DFT results

At the transition-state theory on rev-vdW-DF2//r²SCAN+rVV10 level, H2 adsorbed on methylated amorphous SiO2 (a model of SiOCH), with 2.8 Si-CH3 and 1.4 OH per nm², carrying the product of O-H* + Ru(C6H6)(chd) → O-Ru(C6H6)(chd·H)* (10 Pa gas pressure, 1.45 nm² cell) (remark: not checked against measurements; one patch of a glass that a learned potential made; the slab may have a lower form) shows a base-10 logarithm of the equilibrium fractional coverage of the intact adsorbate at 250 °C, without reactions of -7.8.